crystal  case  theory  remark  ¹⁸³W anisotropic HFCC (A∥ − A$_{iso}$)/2 [MHz]
monoclinic HfO$_{2}$  W–Zr complex (W$_{Hf}$–Zr$_{Hf}$), charge 0, spin 1, about C1 symmetry, nucleus: W with 7 O at 2.02 to 2.20 Å, part of the defect and with the most spin  r²SCAN on HSE06 geometries  transition-metal guests' couplings missed their lab check; the orbital term is left out, and may be large; the isotropic part lacks core polarization; in a test radical the isotropic part was over 25% off the all-electron value  8.53